First-principles data

Crystal, Space group, Theory, Intraband plasma frequency [eV], Root mean square (RMS) electron velocity on the Fermi surface [×10⁵ m/s], Product of electrical resistivity ρ and carrier mean free path λ [×10⁻¹⁶ Ω m²], Minimum unscreened plasma frequency [eV], ħω_p (max) [eV], Figure of merit ρλ along the optimal transport axis [×10⁻¹⁶ Ω m²]
Hf2Ni2Pt, "P4/mbm, no. 127", r²SCAN, 4.25, 3.88, 11.3, 3.49, 5.46, 7.59
Y4Pd3Ga16, "P4/mmm, no. 123", r²SCAN, 3.64, 6.47, 25.7, 2.40, 4.12, 20.6
Mg3IrCu2In3, "P-62m, no. 189", r²SCAN, 5.00, 7.21, 15.8, 4.20, 5.35, 14.3
Ca2Ag4InSn3, "P-4m2, no. 115", r²SCAN, 4.97, 7.35, 15.1, 4.08, 5.36, 12.9